First-principles data

Crystal	Space group	System	Functional	Remark	Result
W monovacancy on the mixed Si–W termination of C11b WSi2(103)	-	non-reconstructed surface	PBEsol	not checked against measurements; uses lower magnetic states in which it wasn't relaxed; this ideal face wouldn't be stable in equilibrium; may not be converged with the cell's size	effective formation energy with chemical potentials set by the stoichiometric bulk crystal at 300 °C -0.64 eV
MoSi2	I4/mmm, tetragonal	Mo_i	PBEsol	not checked against measurements; its lowest form is Mo on Si's site plus Si interstitial; may not be converged with the cell's size	effective defect formation energy in the stoichiometric compound at 300 °C 8.70 eV; complex binding energy (Mo on Si's site and Si interstitial, positive means attraction) 1.46 eV
the Zr adatom on Si-terminated C49 ZrSi2(130)	-	ideal cut, lowest-energy termination	PBEsol	not checked against measurements; its lowest form is Si vacancy plus Si adatom plus Zr adatom; may depend on the cell's size; uses lower magnetic states in which it wasn't relaxed; this ideal face wouldn't be stable in equilibrium	effective formation energy with chemical potentials set by the stoichiometric bulk crystal at 300 °C 1.84 eV